SrPdSi in P6$_3$/mmc, No. 194 by optPBE-vdW → lowest q = 0 optical phonon frequency ν$_{opt}$ (minus sign if imaginary) 65.15 cm^-1
ZrGe2 in Fddd, on the lattice of TaGe2 by hybrid DFT (HSE06) → calculated electronic band gap 0.00 eV; vs observed: unstrained ZrGe2 (oC12 (ZrSi2), Cmcm): band gap = 0 eV (a metal, no gap)
Mg2ScPd3 in P4/mmm by r²SCAN+SOC → mean density of states in a window of roughly ±0.2 eV centred on E$_F$ 0.433 states/eV per atom
MgCd$_3$S$_2$Se$_2$ in R3m, No. 160, -1% biaxial strain parallel to (0001) by DFT-PBEsol (remark: without LO-TO splitting) → highest Γ-point phonon frequency 305 cm^-1
CuYO$_2$ in C2/m, No. 12 by DFT-PBEsol → K$_0$ 127 GPa
CaAgI$_2$Br in C2, No. 5 by hybrid DFT (HSE06) → calculated minimum direct energy gap 3.784 eV, reciprocal of the direction-averaged inverse hole effective mass 1.145 m0, VRH shear modulus G 6.23 GPa, polycrystalline Young's modulus (Hill) 16.99 GPa, polycrystalline Poisson's ratio ν (Hill average) 0.364, longitudinal sound velocity v$_l$ (polycrystalline) 2.510 km/s
Ca3Bi2Se6 in R-3m by r²SCAN+rVV10 → formation energy -1.46 eV atom⁻¹
BeMg$_3$S$_2$Se$_2$ in R3m, No. 160 by DFT (r2SCAN) (remark: doubtful) → electron band mass 0.41 m0
In$_5$GaAlAsSb$_6$ in Cm, No. 8 by HISS → calculated electronic band gap 0.80 eV
InAl3PAs3 in Pmm2, at 2 GPa by hybrid DFT (HSE06) → calculated minimum direct energy gap 2.016 eV
ordered NiGa$_{0.5}$Al$_{0.5}$ in P4/mmm, No. 123 by DFT (r2SCAN) → calculated density 7.530 g/cm^3, average nearest-neighbor distance 2.482 Å, unit-cell parameter a 2.867 Å, c-axis lattice parameter 5.745 Å, mean distance between the nickel site and the 8 closest atoms 2.484 Å
TiMoCu in P4/nmm, No. 129, -1.5% biaxial strain parallel to (100) by PET-MAD-S 1.6 (machine-learned potential) → strain energy E$_s$ 4.739 meV per atom, mean biaxial stress (tension positive) -3.498 GPa
InSi$_2$ in R$\bar{3}$m, No. 166, cell parameters taken from InGa$_2$ by DFT-PBEsol → calculated electronic band gap 0.00 eV
K$_3$RbGe$_2$As$_4$ in Cm, No. 8, -1% uniaxial deformation along [100] by DFT-PBEsol (remark: doubtful) → ε(0) 12.5
CsRb3Na4Se2Te2 in I4mm by DFT (LDA) → reciprocal of the direction-averaged inverse hole effective mass 0.894 m0
Ti$_6$ZnGa in Pm$\bar{3}$, No. 200 by hybrid DFT (HSE06) → polycrystalline Poisson's ratio ν (Hill average) 0.237, longitudinal sound velocity v$_l$ (polycrystalline) 6.402 km/s, speed of sound (shear waves, polycrystal) 3.757 km/s, elastic-constant Debye temperature T$_D$ 491.2 K